As4 Ba3 Mn4 Te5 Zn4 (I-4m2)
functional: hybrid DFT (HSE06)
calculated band gap: 0.00 eV

Ti2Zn3Si (P4/mmm)
functional: DFT (r2SCAN)
remark: the magnetic order is undecided
net magnetic moment: 0.08 μB/atom

Bi2 Ga4 Sb2 Sr1 (P-3m1)
functional: r2SCAN+rVV10
density: 6.28 g/cm³
energy above competing phases: 54 meV/atom
cohesive energy: 3.05 eV/atom
states at Fermi level: 0.04 per eV per atom

Ga2Ge2O4(CO3)2(O2) (C2)
functional: r2SCAN+rVV10
calculated least direct gap: 3.70 eV